When Sb on Ge's site in BaGe2O5 [Cmce] (site 8f at 0 0.17 0.82) is calculated with r²SCAN with HSE06 band edges (remark: further charges may be stable), the no. of unpaired electrons for defect charge +1 is 0.00 and the no. of unpaired electrons for defect charge 0 is 1.
We ran r²SCAN with HSE06 band edges on a S_O center in orthorhombic MgO4Se [Cmcm, no. 63] (8f (0, 0.24, 0.04)) and found that its no. of unpaired electrons for defect charge +2 is 0.00, its no. of unpaired electrons for defect charge +1 is 1 and its no. of unpaired electrons for defect charge 0 is 0.00.
When a Te_W center in monoclinic BaO9TeW2 [P2_1, no. 4] (Wyck. 2a, frac. coords. 0.28 0.52 0.26) is calculated with r²SCAN with HSE06 band edges, the no. of unpaired electrons for defect charge +2 is 0.00, the no. of unpaired electrons for defect charge +1 is 1, the no. of unpaired electrons for defect charge 0 is 0.00 and the no. of unpaired electrons for defect charge -2 is 0.00.
We ran r²SCAN+rVV10 with HSE06 band edges on Nb vacancy in NbI4 [Cmc21] (remark: further charges may be stable) and found that its no. of unpaired electrons for defect charge +1 is 0.00 and its no. of unpaired electrons for defect charge -1 is 2.
When Nb on Mo's site in Sr3MoO6 [P21/c] is calculated with r²SCAN with HSE06 band edges, the no. of unpaired electrons for defect charge +1 is 0.00, the no. of unpaired electrons for defect charge 0 is 1 and the no. of unpaired electrons for defect charge -1 is 0.00.
When a Vac_Ba center in monoclinic BaCa5Te6 [C2/m, no. 12] is calculated with r²SCAN+rVV10 with HSE06 band edges, the no. of unpaired electrons for defect charge -1 is 1 and the no. of unpaired electrons for defect charge -2 is 0.00.
When a Te_Sb center in monoclinic KSb [P2_1/c, no. 14] (Wyckoff 4e, x = 0.32, y = 0.6, z = 0.29) is calculated with r²SCAN+rVV10 with HSE06 band edges, the no. of unpaired electrons for defect charge +1 is 0.00, the no. of unpaired electrons for defect charge 0 is 1 and the no. of unpaired electrons for defect charge -1 is 0.00.
When a Sr_i center in monoclinic B2S4Sr [P2_1/c, no. 14] is calculated with r²SCAN with HSE06 band edges (remark: further charges may be stable), the no. of unpaired electrons for defect charge +2 is 0.00, the no. of unpaired electrons for defect charge +1 is 1 and the no. of unpaired electrons for defect charge 0 is 2.